Calculated properties

Formula; System; Functional; Remark; Result
otherwise Cl-covered Si(001)-2×1; reaction Br* + H* → HBr(g) (recombinative desorption) at the two atoms of one dimer (Si-Br and Si-H), 2.36 nm² cell; r²SCAN+rVV10; -; change in outward dipole moment per cell from the pre-reaction to the post-reaction surface (any gaseous product removed) 0.00 e Å
amorphous SiO2 with 1.4 free OH per nm²; etch step (*O)3Si(OH) + HF(g) + HF(g) → (*O)3SiF + HF(g) + H2O(g) (HF replacing OH, with a second HF as the proton's relay), at the Si that starts bonded to O at 1.62, O at 1.63, O at 1.65 and O at 1.66 Å, whose 1.62 Å bond breaks, 1.45 nm² cell; r²SCAN+rVV10; "one patch of a glass that a learned potential made; one site of one small amorphous model; the surface is metastable, as it has a lower form"; change in outward dipole moment per cell after the reaction step and removal of any gaseous product, relative to the surface before the step -0.09 e Å